Crystal; Symmetry; System; Functional; Remark; Result
Cd3ZnSe3Te; Pm; -; LDA; -; electron effective mass 0.04 electron masses
Nb3Mo2WB6; C2; -; MACE-MPA-0 (machine-learned potential); -; lowest optical phonon at the zone centre (negative if imaginary) 141.9 cm⁻¹
ScIn2N3; Imm2; -; PET-OMAD-S (machine-learned potential); -; volume 15.1 Å³ per atom
PtAg3; C2/m; -; PBEsol; -; "density of states within about 0.2 eV of the Fermi level 0.352 states/eV per atom; mean Fermi velocity 8.207 10⁵ m/s; shear modulus (Hill average) 45.06 GPa; Young's modulus (Hill average) 123.2 GPa; Poisson's ratio (Hill average) 0.366; longitudinal speed of sound in a polycrystal 3.999 km/s"
LiTaIrAl; F-43m; -; PBEsol; -; theoretical band gap 0.43 eV
Na2LiS3; Cm; -; r2SCAN+D3(BJ)-ATM; -; hole mass (harmonic mean over directions) 1.688 m_e
TaZr2SiC4; P3m1; pressure: 4.5 GPa; HSE06; without LO-TO splitting; highest zone-center phonon 826 cm⁻¹
MgZn5CdS7; Cm; -; r2SCAN; without LO-TO splitting; highest zone-center phonon 377 cm⁻¹